With r²SCAN+rVV10, we obtain for a surface O atom (bonded to 2 H and 2 Al; donating 2 H bonds to O; level with the adsorbate-free surface's top heavy atom) beside intact adsorbed CF3COOH on hydroxylated α-Al2O3(0001) termination with 15.3 μ-OH/nm² (coverage 0.73 per nm²) (remark: partly dissociated, with a bond stretched by over 18%) a d_min(O–H) of 0.98 angstrom, a d_max(O–H) of 1.22 angstrom, a d_min(O–Al) of 1.87 angstrom, a d_max(O–Al) of 2.03 angstrom and a min. donated HB length (H···O) of 2.01 angstrom.

With r²SCAN+rVV10, we obtain for a surface O atom (bonded to 2 H and Hf; donating 2 H bonds to O; 3.0 Å below the adsorbate-free surface's top heavy atom) beside intact adsorbed hexafluoroacetylacetone (enol) on amorphous HfO2 with 6.7 OH per nm² (coverage 0.84 per nm²) (remark: one small patch, and a learned potential made the glass; at best metastable, as a reacted form is lower; a bond of the surface opens) a d_min(O–H) of 0.97 angstrom, a d_max(O–H) of 0.98 angstrom, an interatomic distance between bonded O and Hf atoms of 2.35 angstrom and a min. donated HB length (H···O) of 1.78 angstrom.

With r²SCAN+rVV10, we obtain for a surface O atom (bonded to 2 H and Zr; donating an H bond to S; 0.5 Å above the adsorbate-free surface's top heavy atom) beside reacted HexSH (split into C6H13S (on Zr) and H (on O)) on hydroxylated monoclinic ZrO2 (-111) facet with 4.5 μ-OH groups per nm² (coverage 0.75 per nm²) (remark: other products may be lower) a d_min(O–H) of 0.96 angstrom, a d_max(O–H) of 1.03 angstrom, an interatomic distance between bonded O and Zr atoms of 2.28 angstrom and a length of the hydrogen bond donated to sulfur, measured between H and the acceptor of 1.95 angstrom.